Simulation summary

r²SCAN+rVV10 run on YbCrSb (space group P4/nmm) finished: magnetic moment per atom = 0.00 Bohr magnetons per atom
r²SCAN+rVV10 run on EuIn2O4 (space group Fd-3m) finished: max. atomic moment = 6.47 μ_B, saturation magnetic polarisation J_s = 0.00 T, energy of the lowest non-ferromagnetic order relative to the ferromagnetic state = -5.3 meV per magnetic atom
r2SCAN meta-GGA run on LiCaCuF6 (space group P-31c) (remark: the magnetic order is undecided) finished: magnetic moment per atom = 0.22 Bohr magnetons per atom
r²SCAN+U run on Mg2MnO4 (space group P4_122, no. 91) finished: density = 3.88 g cm⁻³, energy above the lowest-energy combination of other phases = -11 meV/atom [experiment: Mg2MnO4 (Fd-3m): density 3630 kg/m³]